Crystal & Symmetry & Method & Bulk modulus B [GPa] \\
\hline
CsNb16Si4Te8Se8 & P4/m & r²SCAN+rVV10 & 31 \\
Zn4Fe2O7 & P21/m & r²SCAN+U & 46 \\
tetragonal Hf$_{2}$PdTe$_{2}$ & No. 139 & PBEsol & 69 \\
orthorhombic Al$_{2}$BeO$_{6}$Si & No. 62 & r²SCAN+rVV10 & 256 \\
rhombohedral CuS$_{6}$Sc$_{7}$ & No. 148 & r2SCAN & 98 \\
InGa2Sb2As & Cmc21 & r²SCAN+rVV10 & 57 \\
hexagonal MnSi$_{5}$Y$_{3}$ & No. 189 & r2SCAN & 98 \\
rhombohedral CuO$_{3}$Ta & No. 167 & r²SCAN+U+rVV10 & 231 \\
monoclinic HfSi$_{2}$Ta & No. 11 & r2SCAN & 184 \\
CaMg4Bi2Te2 & P-3m1 & r²SCAN+rVV10 & 28 \\
tetragonal O$_{5}$Pr$_{2}$Tc & No. 87 & r2SCAN & 152 \\
GdCuCd7Zn7Te8Se8 & Cm, monoclinic & r²SCAN+rVV10 & 48 \\
rhombohedral B$_{2}$CaMnO$_{6}$ & No. 167 & r2SCAN & 138 \\
orthorhombic Ca$_{3}$NSb & No. 63 & r2SCAN & 52 \\
orthorhombic Mg$_{8}$Ni$_{15}$O$_{24}$Rh & No. 35 & r²SCAN+U & 196 \\
Ni2AlP & P21/c & r2SCAN & 163 \\
orthorhombic B$_{8}$CoFe & No. 31 & r2SCAN & 272 \\
RuZn3 & P63/mmc & r2SCAN & 153 \\
Sr24MoSi7O7N & P1 & r²SCAN+rVV10 & 50 \\
CuSO4 & P-1 & r²SCAN+U+rVV10 & 41 \\
monoclinic GeNbO$_{6}$Y & No. 14 & r2SCAN & 142 \\
trigonal Al$_{2}$O$_{8}$Si$_{2}$Sn & No. 147 & r2SCAN & 102 \\
monoclinic Co$_{5}$Pt$_{4}$ & No. 12 & r2SCAN & 223 \\
rhombohedral BBe$_{4}$PS$_{4}$ & No. 160 & r2SCAN & 108 \\
monoclinic AlS$_{3}$Y & No. 15 & r²SCAN+rVV10 & 63 \\
cubic In$_{2}$Ni$_{21}$P$_{6}$ & No. 225 & r2SCAN & 203 \\
tetragonal Ga$_{2}$Pt$_{5}$Sc & No. 123 & r2SCAN & 208 \\
cubic Co$_{4}$Fe$_{3}$Mn & No. 229 & r2SCAN & 204 \\
monoclinic NiPdY$_{3}$ & No. 12 & r2SCAN & 66 \\
rhombohedral Al$_{31}$Ir$_{32}$Zn & No. 160 & r2SCAN & 246 \\
Na7O3(OH) & R3m & r²SCAN+rVV10 & 43 \\
cubic O$_{7}$SiTaV & No. 198 & r2SCAN & 109 \\